Computed values

With RPBE-D3//r²SCAN+rVV10, we obtain for Zr(NEtMe)4 adsorbed on amorphous SiO2 with 4.1 Si-CH3 per nm² (non-dissociative adsorption, θ = 0.69 nm⁻²) (remark: not checked against measurements; one small patch, and a learned potential made the glass) an adsorption energy, negative when adsorption is favourable of -0.91 eV.
Calculations on surface-bound SiCl3I on silicon-terminated tetragonal MoSi2(112) with r²SCAN+rVV10//rev-vdW-DF2 (remark: the same calculation in rev-vdW-DF2 missed its lab check) yield a surface binding energy of the adsorbate, Eb (negative if bound) of -0.53 eV and an E_f (vs. HCl(g), SiH4(g), HI(g), H2(g)) of -3.68 eV.
Calculations on the F adatom on GaN(0001) with 0.75 ML OH and 0.25 ML H2O (per top-layer Ga atom) (θ = 0.95 nm⁻²) with HSE06-D3//r²SCAN+rVV10 (remark: not checked against measurements; the slab has an unscreened polarization field; the surface is metastable, as it has a lower form; a bond of the surface opens) yield an adsorption energy, negative when adsorption is favourable of -1.50 eV and an adsorption energy per half F2 molecule consumed, free F2 as reference of -0.73 eV.
Calculations on AlMe2Cl adsorbed on hydroxylated monoclinic ZrO2(-111), with 2.3 terminal OH, 2.3 bridging OH and 2.3 H2O per nm² (non-dissociative adsorption, θ = 0.75 nm⁻²) with RPBE-D3//r²SCAN+rVV10 (remark: not checked against measurements; counts from the monomer, though the vapour can be largely dimers; a bond of the surface opens) yield an adsorption energy, negative when adsorption is favourable of -1.83 eV.
Calculations on Si2H6/Si(100)-(2×1)-F (one F bonded to each dimer atom) (non-dissociative adsorption, θ = 0.85 nm⁻²) with ωB97M-V//r²SCAN+rVV10 (remark: not checked against measurements; at best metastable, as a reacted form is lower in r2SCAN+rVV10) yield an adsorption energy, negative when adsorption is favourable of -0.49 eV.
Calculations on GaMe3 adsorbed on hydroxylated monoclinic HfO2(-111), with 2.3 terminal OH, 2.3 bridging OH and 2.3 H2O per nm² (non-dissociative adsorption, θ = 0.76 nm⁻²) with RPBE-D3//r²SCAN+rVV10 (remark: not checked against measurements; a bond of the surface opens) yield an adsorption energy, negative when adsorption is favourable of -0.75 eV.
Calculations on the O2/TiN(100) adsorption system with a bare substrate (non-dissociative adsorption, θ = 0.86 nm⁻²) with rev-vdW-DF2 (remark: the same calculation in r2SCAN+rVV10 missed its lab check) yield an adsorption energy, negative when adsorption is favourable of -3.04 eV.
With rev-vdW-DF2//r²SCAN+rVV10, we obtain for RuO4 adsorbed on bare α-Al2O3(0001) (coverage 0.73 per nm², intact) (remark: not checked against measurements; the gap nearly closes, so it's sensitive to the cell and method) an adsorption energy, negative when adsorption is favourable of -1.40 eV.